Computed values

Formula & Space group & System & Functional & Remark & Result \\
\hline
tetragonal STO & - & Ir$_{\mathrm{Ti}}$, charge 0, spin 1/2, about C1 symmetry, nucleus: Ti with 6 O at 1.88 to 2.03 Å, 3.91 Å from the atom with the most spin, mean of 2 alike & HSE & not checked against measurements; some of the distortion may be the host's own & quadrupole coupling eQVzz/h of ⁴⁷Ti -6.18 MHz; field-gradient asymmetry η 0.67 \\
S migration toward the Si-terminated (011) face of IrSi from below & - & axes b < a < c, 1.3 S atoms/nm², from its most stable site up to 2.15 Å deep to that on the surface & rev-vdW-DF2 + harmonic transition-state theory & not checked against measurements; metastable, as a structure with a displaced host atom lies over 1 eV lower; a whole plane shifted sideways, so it may depend on the slab's size; a lower route may have been missed; the saddle leads to a state with a displaced host atom & log10 of the rate constant in s⁻¹ (200 °C) 8.7; log10 of the rate constant in s⁻¹ (300 °C) 9.5; log10 of the rate constant in s⁻¹ (400 °C) 10.0 \\
clean p(2×2)-reconstructed Ge(100) surface with asymmetric dimers & - & band of the symmetric N-C stretch of CH3 bonded to N (the lower in wavenumber of 2 such; one mode per cell) at the reacting site after the step Hf(NMe2)4 → Hf(NMe2)3* + NMe2*, 1.3 nm² cell & r2SCAN+rVV10 & not checked against measurements; the product may have lower forms & infrared intensity (per cell, field normal to the surface) 1.8 km/mol \\
wurtzite GaN with Ca on 8.33% of the cation sites and Si on 8.33% of the cation sites & - & (0001) film at 0% biaxial strain, one quasi-random Ga40Ca4Si4N48 cell, uniform polarization reversal through the layered hexagonal structure & LDA & the same calculation in r2SCAN+rVV10 missed its lab check; real films switch at far lower fields & intrinsic coercive field from the path's steepest slope (forward) 42.4 MV/cm; intrinsic coercive field from the path's steepest slope (backward) 40.9 MV/cm \\
hydroxylated monoclinic HfO$_{2}$(-111) surface (2.3 terminal OH/nm², 2.3 bridging OH/nm²) & - & C atom (bonded to 3 F and C; one of 2 alike) of intact adsorbed hexafluoroacetylacetone (enol), coverage 0.76 per nm² & PBEsol ΔSCF on r2SCAN+rVV10 geometries & not checked against measurements; at best metastable, as a reacted form is lower; a bond of the surface opens & core-level C 1s binding-energy shift (relative to C bonded to 3 F and C in gaseous Hhfac, a mean over 2 such atoms) -1.42 eV \\
Ir(acac)_ad → Ir_ad + acac_ad on iridium (100) & - & acac: acetylacetonate & RPBE//rev-vdW-DF2 & no saddle was found on the path & energy of the proposed path's top above the adsorbed reactant 0.65 eV \\
AlN with dual cation substitution by Sr (4.17%) and Si (4.17%) in the layered-hexagonal (h-BN-type) phase, layers held planar & - & stress-free, one quasi-random Al44Sr2Si2N48 cell & LDA & not checked against measurements & energy relative to the wurtzite phase 240.9 meV per formula unit \\
scission of SiH$_{3}$N(CH$_{3}$)$_{2}$* into N(CH$_{3}$)$_{2}$* and SiH$_{3}$* on Si-terminated TiSi$_{2}$ (111) in the C54 structure, precovered with 13.2 F atoms per nm² & - & 1.36 nm² cell & harmonic transition-state theory on RPBE//rev-vdW-DF2 & the surface itself rearranges; the layer rearranges into a lower form than its reference; it may split as it lands; the layer has a lower arrangement that the search missed; the barrier may be too high, as the path starts above the reactants' lowest state; counts from the reactant's rearranged layer; the top may be too high, as its layer is in a higher form than the reactant's; the search may have missed a lower arrangement of the layer; may include a further rebuilding of the surface; the layer is metastable; may be too fast, as any rise to the separated fragments isn't counted & log10 of the forward rate constant in s⁻¹ (200 °C) -10.3; log10 of the forward rate constant in s⁻¹ (300 °C) -6.3; log10 of the forward rate constant in s⁻¹ (400 °C) -3.5 \\
reaction Rh(MeCp)(chd)* + O* → Rh(MeCp)* + cyclo[CH(O)CH2CH2CHCHCH]* on Rh(111) & - & chd: 1,3-cyclohexadiene & r2SCAN+rVV10//rev-vdW-DF2 & this method puts whole depositions too far uphill; the slab's lower magnetic state isn't used & reaction energy (each species adsorbed separately) -1.83 eV \\
zinc(II) oxide & - & Ir$_{\mathrm{Zn}}$, charge +1, spin 1, about Cs symmetry, nucleus: O with 4 Zn at 1.95 to 1.97 Å, 4.97 Å from the atom with the most spin, mean of 2 alike & DD-PBE0 on HSE06 geometries & - & isotropic ¹⁷O hyperfine coupling a -2.17 MHz; axial ¹⁷O hyperfine coupling b (A∥ = a + 2b) -0.46 MHz; quadrupole coupling eQVzz/h of ¹⁷O -0.45 MHz; net spin on the atom (in its Voronoi cell) 0.005 electrons \\
amorphous In-Ga-Zn oxide (In:Ga:Zn = 4:1:1) & - & O atom (bonded to 3 In; 3.25 Å from the defect) at an O vacancy with one H 4.2 Å away (charge -1; as H on metal; the missing O was bonded to 1 In and 2 Ga; the metals nearest to the vacant site are Zn at 1.7 Å, In at 1.8 Å, In at 2.3 Å, In at 2.4 Å and Ga at 3.5 Å) & HSE06 on r2SCAN geometries & such values missed their lab check; a learned potential made the glass; metals trap two of the electrons, and in HSE06 such forms are almost never as stable as charge +1 & quadrupole coupling C_Q of ¹⁷O 5.49 MHz \\
the product complex of the gas-phase ligand exchange Co(Me-amd)2 + Al(CH3)3 → Co(Me-amd)(CH3) + Al(Me-amd)(CH3)2 & - & quartet; Me-amd: N,N'-dimethylacetamidinate & r2SCAN-D4//ωB97X-D3(BJ) & not checked against measurements & enthalpy at 298 K relative to the separated reactants -171.4 kJ/mol \\
a-In-Zn-O (cation ratio In:Zn = 1:2) & - & O atom (bonded to 2 In and 2 Zn; 3.76 Å from the defect) at interstitial H (charge -1; as H on metal; nearest metals Zn at 1.6 Å, In at 2.2 Å, Zn at 2.4 Å, Zn at 3.1 Å and In at 3.3 Å) & HSE06 on r2SCAN geometries & such values missed their lab check; a learned potential made the glass; usually not the lowest form at this charge & quadrupole coupling C_Q of ¹⁷O 2.32 MHz \\
α-quartz germania & #152 & Y$_{\mathrm{Ge}}$-N$_{\mathrm{O}}$ pair, charge +1, spin 1/2, about C1 symmetry, nucleus: Y with 5 O at 2.05 to 2.81 Å and 1 N at 2.37 Å, part of the defect, 2.37 Å from the atom with the most spin & DD-PBE0 on HSE06 geometries & a lower, rearranged state exists; the isotropic part lacks core polarization & isotropic ⁸⁹Y hyperfine coupling a 7.28 MHz; axial ⁸⁹Y hyperfine coupling b (A∥ = a + 2b) -0.83 MHz \\
reaction RuCp2* → Ru(cyclo[CCHCHCHCH])(Cp)* + H* on Ru(10-15) precovered with 8.9 NH per nm² & - & 1.69 nm² cell & rev-vdW-DF2 & this method missed its lab check on clean surfaces' barriers; the clean surface was searched harder than the layer; it binds differently on the clean surface & energy of the transition state less that on the clean surface, both relative to the gas 3.16 eV \\
oxygen vacancy (V_O) close to the interface between amorphous ZrO$_{2}$ and amorphous Al$_{2}$O$_{3}$ & - & 5.4 Å into the amorphous ZrO2 from interface 1, total charge 0, reaction: the O vacancy + H2 → 2 H on its cations & HSE & one path at one site in one model; the start was held apart, and is no minimum; the H2 is bound to the site; a doubtful saddle; no saddle lies above both ends; the climb out of an intermediate well exceeds this barrier; more than one step, with one saddle converged; not checked against measurements & forward barrier 0.00 eV \\
alpha-gallium(III) oxide & - & Mn$_{\mathrm{Ga}}$, charge +1, 3 unpaired electrons, no free-carrier scattering, averaged over directions & PBEsol (partly with r2SCAN force constants) + T-matrix and Boltzmann transport & the same calculation in r2SCAN missed its lab check on dopants that give free carriers; the defect's scattering is probably a little low; leaves out scattering by the defect's spin or reorientation & lattice thermal conductivity at 300 K (1e17 defects/cm³) 15.3 W/(m K); lattice thermal conductivity at 300 K (1e18 defects/cm³) 15.2 W/(m K); lattice thermal conductivity at 300 K (1e19 defects/cm³) 15.2 W/(m K); lattice thermal conductivity at 300 K (1e20 defects/cm³) 14.7 W/(m K); lattice thermal conductivity at 300 K (1e21 defects/cm³) 11.7 W/(m K) \\
P6_3mc InN with a substitutional Te_N concentration of 4.5×10²⁰ cm⁻³ (1.39% of N sites) & - & periodic array of neutral dopants, at the undoped r2SCAN lattice, no spin-orbit coupling & TASK on r2SCAN geometries & not checked against measurements & Fermi level above the conduction band edge 1.171 eV \\
O on C's site with added H near the interface of nitrided SiO2 on the polar faces of 4H-SiC & - & 3.3 Å into the 4H-SiC from interface 1, the Si face, (0001), of 4H-SiC against nitrided SiO2 & HISS & one site in one model; a metastable level in HSE06; the same calculation in HSE06 missed its lab check & transition level above valence band of 4H-SiC (+3/+2) 1.93 eV \\
aqueous cleavage of the Ti-N bond of Ti(NH2)3-NHTi(NH2)3 (a cluster model of a nitrogen-rich nitride of Ti) by OH⁻ & - & 3 further explicit waters, etchant at 1 mol/L, hydrolysis & PBE0-D3(BJ)/SMD//B3LYP-D4 & this method missed its lab check; the metal has fewer neighbors than in many solids, so may react far more easily than its film; the metal may hold too few waters; ωB97M-V's barriers on metals are below measured ones; forms with a further bridge, which can be much lower, were left out & log10 of the Eyring rate per bond in s⁻¹ (25 °C, 1 mol/L of etchant) 8.0 \\
threefold-coordinated Si with two O and one Ge neighbours near the SiO$_{2}$/Ge(001) interface & - & 1.1 Å into the amorphous SiO2 from interface 2, total charge 0, reaction: Si• + HCl → Si-Cl + H & HISS + transition-state theory with a kT/h prefactor & one path at one site in one model; not checked against measurements & log10 of the zero-point-corrected forward rate per second (at 125 °C) 9.2; log10 of the zero-point-corrected forward rate per second (at 400 °C) 11.0 \\
SiHCl$_{3}$* → SiHCl$_{2}$* + Cl* on NiSi(111) (Ni/Si-terminated) with 1.3 nm⁻² of preadsorbed N,N'-diisopropylacetamidinate & - & 1.54 nm² cell, iPr-amd: N,N'-diisopropylacetamidinate & harmonic transition-state theory on optB88-vdW//rev-vdW-DF2 & the same calculation in rev-vdW-DF2 missed its lab check on clean surfaces' barriers; a lower path, on which other bonds change too, may exist & log10 of the forward rate constant in s⁻¹ (200 °C) 0.6; log10 of the forward rate constant in s⁻¹ (300 °C) 2.7; log10 of the forward rate constant in s⁻¹ (400 °C) 4.2; log10 of the backward rate constant in s⁻¹ (300 °C, per site at unit coverages) -8.0; log10 of the reaction probability per collision from the gas (300 °C, if the layer doesn't block it) -8.0 \\
monoclinic ZrO2 & P21/c & Ag on Zr's site, charge +2, spin 1/2, about C1 symmetry, nucleus: O with 1 Ag at 2.02 Å and 2 Zr at 2.18 to 2.26 Å, 2.63 Å from the atom with the most spin & PBEsol on HSE06 geometries & a lower, rearranged state exists & isotropic ¹⁷O hyperfine coupling a -6.38 MHz; axial ¹⁷O hyperfine coupling b (A∥ = a + 2b) -11.9 MHz; quadrupole coupling eQVzz/h of ¹⁷O -10.1 MHz; net spin on the atom (in its Voronoi cell) 0.080 electrons \\
a-Ga-Zn-O (cation ratio Ga:Zn = 1:1) & - & O atom (bonded to 2 Ga and 1 Zn; 3.67 Å from the defect) at interstitial H (charge +1; as a hydroxyl; nearest metals Zn at 2.5 Å, Ga at 2.5 Å, Zn at 2.5 Å, Zn at 2.6 Å and Ga at 2.8 Å) & r²SCAN & such values missed their lab check; a learned potential made the glass; includes a lasting rearrangement of the glass & quadrupole coupling C_Q of ¹⁷O 5.76 MHz; field-gradient asymmetry η 0.60 \\
an N vacancy with added F near the interface of Si3N4 on Si(001) & - & 0.3 Å into the amorphous Si3N4 from interface 1 & r²SCAN & one site in one model; shallow levels aren't counted; the defect moves or rebonds away from this site; includes a wider rearrangement of the stack; its depth differs with its charge & stable charge with the Fermi level at the VBM of Si 2 e; stable charge with the Fermi level at the CBM of Si 0.00 e \\
clean TiN(100) & - & C atom (in C3H9Si; bonded to 3 H and Si; one of 3 alike) of the adsorbed product of the step SiMe3(NHSiMe3) → SiMe3* + NHSiMe3*, coverage 0.86 per nm² & RPBE ΔSCF on r2SCAN+rVV10 geometries & its lab check passed, but had no case like this; the program warned about the relaxation's electronic state; the product may have lower forms; the hole is probably overscreened in this small cell & core-level C 1s binding energy (from the Fermi level, calibrated to one measured line) 285.30 eV \\
hexagonal molybdenum monocarbide & #187 & vacancy-mediated rhodium diffusion, on Mo's site, paired with a vacancy of Mo & PBEsol on r2SCAN geometries & the same calculation in r2SCAN missed its lab check & activation energy of diffusion at a fixed vacancy concentration 3.05 eV \\
the third intermediate in the aqueous cleavage of the Si-N bond of Si(NHSiH3)(NH2)2-NH2 (a cluster model of silicon nitride) by water (helped by NH3) & - & 3 further explicit waters, etchant at 1 mol/L, associative path; at this point: adduct & ωB97M-V/SMD//B3LYP-D4 & - & Si-N Wiberg bond order (bond to the leaving group) 0.35; intrinsic atomic orbital charge on the central Si 1.72 e; intrinsic atomic orbital charge on the leaving N -0.77 e; Si-O Wiberg bond order (new bond) 0.59 \\
sinoite (disilicon dinitride oxide) & - & Mn$_{\mathrm{Si}}$, charge 0, spin 3/2, about C1 symmetry, nucleus: Si with 1 O at 1.62 Å and 3 N at 1.71 to 1.73 Å, 3.03 Å from the atom with the most spin & DD-PBE0 on HSE06 geometries & the isotropic part lacks core polarization & isotropic ²⁹Si hyperfine coupling a -5.58 MHz; axial ²⁹Si hyperfine coupling b (A∥ = a + 2b) -0.89 MHz \\
polar orthorhombic (Pca21) HfO2 with Y on 12.5% of the cation sites and Mo on 6.25% of the cation sites & - & stress-free, one quasi-random Hf26Y4Mo2O64 cell & r²SCAN & not checked against measurements & Hill bulk modulus 180 GPa; Hill shear modulus 97 GPa \\
one extra Ta atom in 7% F fluorosilicate glass (SiOF) & - & charge +2, Fermi level at mid-gap, mean over cells' lowest sites & r2SCAN+rVV10 on r2SCAN geometries & not checked against measurements; the glass is a bond-switching model & solution energy (against bulk Ta) 5.20 eV; solution energy (against a free Ta atom) -3.11 eV \\
a shorted capacitor of wurtzite ZnO (0001) between NiAl(110) electrodes & - & 8 cation planes thick, CsCl-type NiAl strained to fit the film, abrupt single-domain model & r2SCAN+rVV10 & not checked against measurements & lower principal strain of the electrode to fit the film (positive if tensile) -2.2 %; higher principal strain of the electrode to fit the film (positive if tensile) -0.1 % \\